crystal, symmetry, method, calculated density [g/cc], energy above the lowest-energy combination of other phases [meV atom⁻¹], energy of cohesion [eV/atom], density of states at the Fermi energy [per eV per atom]
monoclinic La5B2O2N4, "C2/m, #12", r²SCAN, 6.75, -1, 6.39, 0.22